Computed values

AgZn4In (F-43m), neutral In vacancy, 24-atom cell, from the pure elements by r²SCAN+SOC (remark: doubtful) -> formation energy E_f -0.10 eV
monoclinic PbIn₂HgCl₄ (C2/m) by PBEsol -> volume 28.0 Å³ per atom
tetragonal Zn₄AgLa₂Ge₃ (P4̄m2) by r2SCAN -> D(E) averaged from about 0.4 eV below to about 0.4 eV above E_F 0.262 states/eV per atom
CuAgLa₂, (110) thin film, approximately 8 Å thick, with Mg on the outermost Ag sites by optB88-vdW -> vacuum work function 2.66 eV
rhombohedral nickel(II) stannate (R3c) by PBEsol -> largest local magnetic moment (spin contribution) 1.388 μ_B
monoclinic TaBa₂Li₃N₄(001) surface (C2/c), 19.2 Å thick by PBEsol -> theoretical direct band gap 1.739 eV
tetragonal AlRh₂Ta(100) surface (I4/mmm), 8.1 Å thick by SevenNet-l3i5 (machine-learned potential) -> γ_surf 1.90 J/m^2
triclinic GaAl₃S₂Se₄ (P1) by r2SCAN -> Al–neighbour distance averaged over the 4 closest atoms 2.368 Å
orthorhombic AgMgBa (Pnma), indium at the magnesium position, substituted fraction x = 1/8 by HSE06 -> substitutional energy -0.61 eV
LaCuHf2N4 (Cmcm) by r²SCAN+SOC -> heat of formation -1.51 eV/atom
monoclinic Zn₅Hg₃S₈ (Pm) by DSH -> theoretical maximum gap around the Fermi energy 2.236 eV, theoretical occupied-unoccupied gap 2.236 eV
Rh2AgSn2, (100) film, about 11 Å thick (on the ordered crystal's own axes), with Co for the outermost Rh by HSE06 (remark: doubtful) -> vacuum work function 4.55 eV
L10 NiCo(110) surface, 6.9 Å thick by LDA -> D(E) averaged from about 0.2 eV below to about 0.2 eV above E_F 1.357 states/eV per atom, spin polarization near E_F -80.42 %, largest local magnetic moment (spin contribution) 1.791 μ_B
monoclinic PtSTe (P2₁/m) by vdW-DF2 -> D(E) averaged from about 0.2 eV below to about 0.2 eV above E_F 0.304 states/eV per atom
Cr3Si-type Nb₃Si, cadmium at the niobium position, substituted fraction x = 1/24 by PET-OMAD-S (machine-learned potential) -> substitutional energy 1.31 eV
tetragonal NiPtY₂C (P4/mmm), manganese at the nickel position, substituted fraction x = 1/6 by MACE-MPA-0 (machine-learned potential) -> substitutional energy 0.29 eV
monoclinic GaY₆Te₅ (C2/m), titanium at the yttrium position (site 1 of 2), substituted fraction x = 1/18 by MACE-MPA-0 (machine-learned potential) -> substitutional energy 1.84 eV
orthorhombic ZnAg₂F₅(001) surface (Cmcm), 10.6 Å thick by LDA -> vacuum work function 7.28 eV
tetragonal Al₃NiCu₂ (P4/mmm) by revTPSS -> theoretical band-gap energy 0.00 eV
orthorhombic PbMo₇Nb₄Ti₄ (Imma), pair in the far arrangement by HSE06 -> D(E) averaged from about 0.4 eV below to about 0.4 eV above E_F 0.800 states/eV per atom
TiTaCN (R3m), (11-20) surface, 9.2 Å film by optB88-vdW -> theoretical band-gap energy 0.00 eV
hexagonal LaHBr₂ (P6₃/mmc), neutral interstitial oxygen, calculated in a cell of 32 atoms by r²SCAN+D3(BJ) -> theoretical maximum gap around the Fermi energy 4.195 eV, theoretical occupied-unoccupied gap 4.195 eV
orthorhombic PdCo₆Cu (Amm2) by PBEsol -> D(E) averaged from about 0.4 eV below to about 0.4 eV above E_F 0.991 states/eV per atom, spin polarization near E_F -68.64 %, largest local magnetic moment (spin contribution) 1.727 μ_B
ZnRuBaP, (100) thin film, ca. 8 Å thick, in the ordered crystal's own setting, outermost Ru sites occupied by Fe by PBEsol -> vacuum work function 2.71 eV
rhombohedral GaAgAu₂Sc₄(112̄0) surface (R3̄m), 4.7 Å thick by HSE06 -> vacuum work function 3.79 eV
MnFe5Ni (R3m), Co substituting for Fe (site 4 of 5), 5% Co by r²SCAN+rVV10 -> D(E) averaged from about 0.4 eV below to about 0.4 eV above E_F 0.820 states/eV per atom, spin polarization near E_F -61.00 %, net spin magnetic moment per cell 71.83 μ_B, largest local magnetic moment (spin contribution) 3.380 μ_B
trigonal RhRb₂F₆ (P3̄m1) by PBEsol -> D(E) averaged from about 0.4 eV below to about 0.4 eV above E_F 0.569 states/eV per atom, spin polarization near E_F -59.77 %, largest local magnetic moment (spin contribution) 0.586 μ_B
tetragonal NbTaHf(100) surface (I4mm), 6.7 Å thick by r2SCAN -> nearest-neighbor distance averaged over all atoms 2.757 Å, vertical distance between the film's topmost and bottommost nuclei 4.904 Å, shortest interatomic distance d_min 2.656 Å
monoclinic ruthenia (C2/m) by HSE06 -> D(E) averaged from about 0.2 eV below to about 0.2 eV above E_F 0.311 states/eV per atom
monoclinic ZnMgSiO₄ (C2/m), neutral antisite zinc on the magnesium sublattice (site 1 of 2), 28-atom cell, μ_i = μ_i(pure element) by r2SCAN -> formation energy E_f 3.07 eV
Mn3ReO6 (P21/c), (010) surface, 7.8 Å film by PET-OMat-S (machine-learned potential) (remark: not the ground state) -> γ_surf 0.85 J/m^2
hexagonal GaPtSr(112̄0) surface (P6̄m2), 4.3 Å thick by MGGAC (remark: doubtful) -> D(E) averaged from about 0.2 eV below to about 0.2 eV above E_F 0.470 states/eV per atom